Cu$_2$Mg$_3$ in P$\bar{3}$m1 was studied in LDA, where its electronic DOS in a window of about ±0.2 eV centered on the Fermi energy equals 0.463 states/eV per atom.

Within LDA (VWN), ZrSi2 in Cmmm is found to have an electronic DOS in a window of about ±0.2 eV centered on the Fermi energy of 0.330 states/eV per atom.